GGA-PBE run on In2GeSiO7 (Cm), -2.4% biaxial strain in the (010) plane (remark: doubtful) finished: direction-averaged hole mass m_h (harmonic mean) = 3.550 m_e
GGA-PBEsol run on Rb4HfSe4 (P-43m) (remark: doubtful) finished: direction-averaged hole mass m_h (harmonic mean) = 4.956 m_e
PBE+D3(BJ) run on MoSSe (Cm), -3.6% biaxial strain in the (100) plane (remark: doubtful) finished: direction-averaged hole mass m_h (harmonic mean) = 1.151 m_e
GLLB-SC run on Hf3TiSe8, 2D form finished: direction-averaged hole mass m_h (harmonic mean) = 0.195 m_e